BaHgGe2O6 (Pbcn) by r²SCAN → formation energy -1.84 eV/atom
orthorhombic zinc carbodiimide (Cmc2<sub>1</sub>, orthorhombic) by r²SCAN+rVV10 → magnetic moment 0.00 μB/atom
orthorhombic O<sub>4</sub>Sc<sub>2</sub>Y (Pmc2<sub>1</sub>, orthorhombic), NM calculation by r²SCAN → volume 11.6 Å³/atom
orthorhombic Cu<sub>3</sub>GeO<sub>5</sub> (Pmma, orthorhombic) by r²SCAN → formation energy -1.04 eV/atom
monoclinic FeNa<sub>2</sub>O<sub>6</sub>Ru (P2<sub>1</sub>/c, monoclinic) by r²SCAN+U → magnetic moment 0.40 μB/atom
monoclinic Al<sub>6</sub>Ge<sub>3</sub>Mn<sub>4</sub>Ni<sub>5</sub>O<sub>24</sub> (C2/m, monoclinic) by r²SCAN → bulk modulus 199 GPa
monoclinic FeO<sub>2</sub>Tl (P2<sub>1</sub>, monoclinic) by r²SCAN+U → shear modulus 18 GPa, Young's modulus 45 GPa
cubic GaMn<sub>8</sub>Ti<sub>7</sub> (Pm-3m, cubic) by GGA-PBEsol → shear modulus 74 GPa, Young's modulus 194 GPa